Computed values

According to an optimally tuned hybrid with spin-orbit coupling, K4Hf5O12 (P-3m1) has a computed Eg of 5.69 eV.
At the r2SCAN+rVV10 level, Sc₂PtSi (Amm2, orthorhombic) shows a rigidity modulus of 53 GPa and a Young's modulus of 137 GPa.
At the an estimate of Ce³⁺'s light (r2SCAN+U ΔSCF and a learned potential's force constants) level, LaLuO3 (Pnma) shows an estimated Stokes shift of the Ce³⁺ emission of 0.31 eV and a predicted full width at half maximum of each of the two Ce³⁺ emission sub-bands at room temperature of 219 meV.
According to r²SCAN, alpha-Ti₂Be₁₇ has a volume of 8.8 Å3/atom.
At the r²SCAN level, Na₂Sm₂Ti₃O₁₀ (I4/mmm, tetragonal) shows a mass per unit volume of 5.26 g/cc and a decomposition energy ΔEd (compound minus competing phases) of 46 meV atom⁻¹.
At the r²SCAN level, Mg3HgO4 (Pm-3m) shows a net magnetization of 0.00 μ_B/atom.
At the HSE06 level, Sr₁₆BiSc₁₅O₄₀ (Cm, monoclinic) shows a computed Eg of 4.19 eV.
As measured, CaSe (Fm-3m) has a density of 3.82 g/cm³ and a cohesive energy of 185 kcal/mol (six-coordinate structure). According to r²SCAN, rock-salt calcium selenide (Fm3̄m, cubic) has a mass per unit volume of 3.79 g/cc, a decomposition energy ΔEd (compound minus competing phases) of -388 meV atom⁻¹ and a cohesive energy of the solid of 4.64 eV atom⁻¹.
At the r²SCAN level, the (201) face of KNaGdTaO₅ (P4/nmm, tetragonal) shows a surface formation energy of 0.77 J/m².
At the the study of doping limits (r2SCAN, against HSE06's band edges) level, InSiO₃ (P3̄1m, trigonal) shows an EF − EV at the p-type doping limit of 1.30 eV.
According to r²SCAN, Y5Ru2O12 (C2/m) has an elongation of the equilibrium crystal habit of 1.17, a flatness of the Wulff polyhedron of 1.14, an area fraction of the dominant facet family in the Wulff shape of 50 %, a Wulff-averaged surface energy of 1.249 J/m², a formation energy of a 5-nanometer particle of -2.873 eV atom⁻¹ and a sphericity of the Wulff shape of 0.88.
According to the study of adsorption in HSE06 (starting from r2SCAN's structures), the (101) face of KGaSb₄ (Pnma, orthorhombic) has an energy of adsorption of CO from the Heyd–Scuseria–Ernzerhof (HSE06) functional of -0.14 eV.
According to r²SCAN, lanthanum disilicide (LaSi₂) (P6/mmm, hexagonal) has a net magnetization of 0.00 μ_B/atom.
At the r²SCAN level, LuMg4Ga2 (Cmmm) shows a K0 of 55 GPa.
According to r²SCAN, the (310) face of CuPd₅Se₈ (F4̄3m, cubic) has a work function of 5.30 eV.
At the r2SCAN+rVV10 level, Pb₅S₂Br₆ (C2/m, monoclinic) shows a mass per unit volume of 6.50 g/cc, a decomposition energy ΔEd (compound minus competing phases) of 14 meV atom⁻¹ and a cohesive energy of the solid of 3.28 eV atom⁻¹.
According to HSE06, Cu₄Rh₄(TeO₄)(SO₄)₇ (Cm, monoclinic) has a computed Eg of 1.88 eV.
At the r²SCAN level, L12 ZrIr₃ shows a rigidity modulus of 165 GPa and a Young's modulus of 416 GPa.
At the r²SCAN level, Ti₃C₂ (P3̄m1, trigonal) shows a rigidity modulus of 45.3 GPa and a Young's modulus of 125 GPa.
At the r²SCAN level, the (303̄1) face of LaNi₃Cu₂ (P6/mmm, hexagonal) (spin-restricted) shows a surface formation energy of 1.72 J/m².
At the r²SCAN level, a neutral V_Ba center in BaSr₂(PO₄)₂ (R3̄m, rhombohedral) (Ba-rich) shows an energy of formation of 11.35 eV.
According to HSE06, PZT 60/40 (Pb₅Zr₃Ti₂O₁₅) (Cm, monoclinic) has a computed direct gap Eg^dir of 3.86 eV.
According to r²SCAN, a neutral V_N center in Hf₄N₃ (R3m, rhombohedral) (N-rich) has an energy of formation of 3.54 eV.
According to HSE06 with spin-orbit coupling where it matters, averaged at 300 K, over all directions, MgZn2S3 (Cmc21) has an avg. mh* at the HSE06 level of 1.39 m0.